DFT results

α-AlH3, (0001) biaxial strain, ε = +0.75% by GGA-PBE -> strain energy per atom 0.010 meV/atom, mean in-plane stress σ∥ (positive = tensile) 0.357 GPa
α-Sn (space group Fd-3m), -0.8% strain applied along the [110] axis by GGA-PBEsol -> N(E) within ~0.2 eV of EF 0.069 states/eV per atom, arithmetic mean of the Voigt and Reuss shear moduli 21.87 GPa, polycrystalline Young's modulus (Hill) 56.09 GPa, strain energy per atom 0.357 meV/atom, uniaxial stress (tension positive) -0.254 GPa, polycrystalline Poisson's ratio ν (Hill average) 0.282 [lab value: unstrained Sn (I41/amd): Poisson's ratio 0.33 (293 K, annealed); unstrained Sn (tetragonal, I41/amd): shear modulus 20.4 GPa (polycrystal); unstrained Sn (β (tetragonal), I41/amd): Young's modulus 44 GPa]
Al2NP (space group Pmc21) by PET-OMat-S (machine-learned potential) (remark: doubtful) -> mean phonon thermal conductivity κph at a temperature of 300 K 46.65 W/(m·K), Tr(κL)/3 at 300 K with zero isotopic mass variance 46.66 W/(m·K)
Sc2InGaN4 (space group Cmmm) by AM05 -> mean atomic volume 11.2 Å³ per atom